DFT results

Task: estimate the MACE-MPA-0 (machine-learned potential) result for Pt2NiGe2 (Amm2) (-0.5% uniaxial strain along [100]).
Answer: volume 15.4 Å³ per atom

Task: estimate the PET-OMat-S (machine-learned potential) result for Ti2Ni2GeSi (P21/m) (+1% biaxial strain in the (010) plane).
Answer: volume 13.7 Å³ per atom

Q: What does PET-MAD-S 1.6 (machine-learned potential) give for Pb4SSe3 (Pmmm)?
A: The volume is 28.9 Å³ per atom.

Q: What does revPBE give for RbOH (Cmcm) (+1% biaxial strain in the (001) plane) (remark: doubtful: it relaxed to a cell whose proportions differ from the given one's by over 8%)?
A: The volume is 21.4 Å³ per atom.

Task: estimate the GFN1-xTB (tight binding) result for ordered Hf₀.₂₅Zr₀.₇₅Se₂ (P3̄m1, #164) ((0001) plane strained biaxially by +0.5%) (remark: doubtful: it relaxed to a cell whose proportions differ from the given one's by over 8%).
Answer: volume 24.9 Å³ per atom

Q: What does MACE-MPA-0 (machine-learned potential) give for ordered SnZr₀.₅Ti₀.₅O₃ (Pmm2, #25)?
A: The volume is 15.0 Å³ per atom.

Task: estimate the DFT (r2SCAN) result for ordered GeS₀.₃₇₅Se₀.₆₂₅ (C2/m, #12) (at p = 1.5 GPa).
Answer: volume 20.7 Å³ per atom

Task: estimate the DFT (PBE) result for PbSrTiZrO₆ (F4̄3m, #216).
Answer: volume 13.4 Å³ per atom

Task: estimate the DFT (PBE) result for Hg2SeTe (P-4m2).
Answer: volume 33.8 Å³ per atom

Q: What does DFT (PBE) give for IrCo₂ (P3m1, #156) (at p = 3 GPa)?
A: The volume is 12.2 Å³ per atom.

Task: estimate the r2SCAN+rVV10 result for ordered Ge₀.₂₅Si₀.₇₅ (R3m, #160) ((0001) plane strained biaxially by -1.5%).
Answer: volume 20.2 Å³ per atom

Q: What does PET-OMat-S (machine-learned potential) give for LiScCr₂O₄ (Pmmm, #47)?
A: The volume is 11.9 Å³ per atom.

Q: What does r2SCAN+SOC give for TiSi₂O₆ (C222, #21)?
A: The volume is 15.6 Å³ per atom.

Task: estimate the DFT (PBE) result for CoPd (R3̄m, #166) ([0001] axis strained uniaxially by +1.5%).
Answer: volume 13.5 Å³ per atom

Q: What does DFT (PBEsol) give for GeSn5N8 (F-43m) (+1.5% uniaxial strain along [001])?
A: The volume is 12.7 Å³ per atom.

Q: What does DFT (PBE) give for ordered Si₁.₅Ge₀.₅C (P3m1, #156) (at p = 1.5 GPa)?
A: The volume is 13.1 Å³ per atom.